Computed values

1. Mg₃WN₃ [Cmcm], (0 0 1) surface plane, 4.4 Å film: vdW-DF3-opt2 electron affinity 3.08 eV
2. Pb₆S₂SeTe₃ [C2/m], (0 1 0) surface plane, 6.6 Å film: DFT-r2SCAN electron affinity 4.35 eV
3. SbSeCl [P21/m], sheet, 2 layers: rVV10 electron affinity 5.13 eV
4. Al6P5Sb [C2], (100) surface, 17.7 Å film: DFT-r2SCAN electron affinity 4.37 eV
5. NaTaN₂ [I4̄2d], (1 1 0) surface plane, 15.0 Å film: TASK electron affinity 1.13 eV
6. YScN₂ [I4₁/amd], (0 0 1) surface plane, 9.3 Å film: DFT-HSE06 electron affinity 2.55 eV
7. Sr₂IrNiO₆ [I4/m], (1 0 0) surface plane, 5.5 Å film: r²SCAN+rVV10 electron affinity 4.95 eV
8. InAl₂NP₂ [Imm2], (1 0 0) surface plane, 7.5 Å film: vdW-DF2 electron affinity 3.95 eV
9. MgMn₂Cl₆ [C2/m], 2D form, 1 layer: r²SCAN+rVV10 (remark: not the ground state) electron affinity 3.87 eV
10. Cs₂LiSb [Cmcm], (0 1 0) surface plane, 17.5 Å film: DFT-PBEsol electron affinity 1.96 eV
11. Zr3Al2O [P4132], (001) surface, 5.5 Å film: DFT-HSE06 (remark: doubtful: this k-mesh is coarse for a metal) electron affinity 3.28 eV
12. SiSbSe₃ [R3̄], 2D form, 1 layer: rVV10 electron affinity 4.55 eV
13. Li2TeCl6 [P-31m], sheet, 1 layer: PBEsol+D3(BJ) electron affinity 4.24 eV
14. CsNaTe [P4/nmm], (1 0 0) surface plane, 13.1 Å film: r²SCAN+D4 electron affinity 1.66 eV
15. La2OSe2 [Cmc21], (110) surface, 4.0 Å film: PBEsol+D3(BJ) electron affinity 2.25 eV
16. thiodithiazyl dichloride [P2₁], 2D form, 1 layer: rVV10 (remark: doubtful) electron affinity 4.79 eV